Calculated properties

| Crystal | Space group | Case | Functional | Remark | Result |
|---|---|---|---|---|---|
| NaLaHf2O6 | Imm2 | Nb substituting for Hf, 1 in 8 | r²SCAN | - | cell spin magnetic moment 1 Bohr magnetons; largest on-site spin moment 0.465 Bohr magnetons |
| GaZn2Y3 | - | (110) thin film, t ≈ 8 Å, outermost Ga atoms replaced with In | PBEsol | - | electron work function 3.77 eV |
| 6R-tantalum disulfide | - | Ge_{S} (site 3 of 4), 1 out of 16 | vdW-DF2 | - | density of electronic states g(E) within roughly 0.4 eV on either side of the Fermi level 0.608 states/eV per atom |
| (010)-oriented AlGa4InSb6 surface | Cm | 19.6 Å slab | r²SCAN | - | surface energy per unit area 0.46 J/m2 |
| Ru2Ca2O7 | I41/amd | Se_{Ru}, 1 out of 8 | PBEsol | - | substitution energy 1.31 eV |
| IrMn2Si | F-43m | - | PBEsol | - | Debye temperature derived from elastic moduli 452.3 K |
| Mn5B2Ge | Fmmm | S_{B}, 1 out of 8 | r2SCAN+rVV10 | - | density of electronic states g(E) within roughly 0.4 eV on either side of the Fermi level 0.541 states/eV per atom; largest on-site spin moment 2.918 Bohr magnetons |
| Al2Ga3P3Sb2 | Cm | neutral V_{P} (site 1 of 2), supercell size: 30 atoms | HSE06 | - | calculated gap between the highest occupied and lowest unoccupied levels 0.000 eV |
| SrO | P63/mmc | (10-11) surface, 14.9 Å film | HSE06 | - | mean NN distance 2.400 Å; film thickness (nucleus to nucleus) 13.60 Å; shortest interatomic distance d_min 2.278 Å |
| MoBr2Cl2 | C2/m | - | HSE06 | doubtful: it includes the strain energy of another functional's geometry | ΔHf -0.76 eV atom⁻¹ |
| (101)-oriented Al4Ti2Hf surface | I4/mmm | 12.4 Å slab | HSE06 | - | electron work function 4.51 eV |
| Ti2Al2GeO9 | C2/m | - | HISS | - | calculated max. energy gap near EF 4.783 eV; calculated gap between the highest occupied and lowest unoccupied levels 4.783 eV |
| (100)-oriented VCuK2Se4 surface | Fddd | 5.5 Å slab | HSE06 | - | calculated bandgap energy 1.05 eV |
| Ta3B2 | P4/mbm | Ca_{Ta} (12-fold site), 1 out of 18 | PET-MAD-S 1.6 (machine-learned potential) | - | substitution energy 3.64 eV |
| (010)-oriented FeZr2Si2 surface | C2/m | 7.7 Å slab | r²SCAN | - | density of electronic states g(E) within roughly 0.2 eV on either side of the Fermi level 0.596 states/eV per atom; spin polarization near the Fermi level -18.07 %; largest on-site spin moment 2.597 Bohr magnetons |
| Y2CF2 | - | (11-20) film, about 7 Å thick (on the ordered crystal's own axes), with Sc for the outermost Y | N12 | - | E_vac − E_VBM 3.70 eV |
| In3Ba7O2 | P2/m | La_{Ba} (site 3 of 4), 1 out of 14 | HSE06 | - | substitution energy -0.46 eV |
| GaSn7Si6Ge10 | P1 | close pair | SOGGA | doubtful: it includes the strain energy of another functional's geometry | E_int of the pair (< 0 for attraction) 0.197 eV |
| Al11Ti5 | P4mm | neutral Ti_{Al} (site 1 of 7), supercell size: 32 atoms | PBEsol | - | density of electronic states g(E) within roughly 0.4 eV on either side of the Fermi level 0.560 states/eV per atom |
| Cs2BiF6 | Fm-3m | (110) surface, 9.9 Å film | r²SCAN | - | surface energy per unit area 0.08 J/m2 |
| Pd3Pt4Sb | C2/m | Ge_{Sb}, 1 out of 4 | r²SCAN | doubtful: the average over energy may be far from the value at the Fermi level itself, and can even change the other way | density of electronic states g(E) within roughly 0.4 eV on either side of the Fermi level 0.929 states/eV per atom |
| AgAu2Sr5 | Fmmm | Cu_{Au} (site 2 of 2), 1 out of 8 | HSE03 | - | density of electronic states g(E) within roughly 0.4 eV on either side of the Fermi level 0.569 states/eV per atom |
| In3As2Sb | P-3m1 | neutral Sb_{i}, supercell size: 24 atoms | PBEsol | - | density of electronic states g(E) within roughly 0.4 eV on either side of the Fermi level 0.345 states/eV per atom |
| Ca3As2P | P-62m | neutral Ca vacancy (site 2 of 2), 36-atom cell | r²SCAN | - | mean radial shift ⟨Δr⟩ of the defect's first neighbours (negative if inward) 0.071 Å; largest atomic shift in the host crystal 0.133 Å |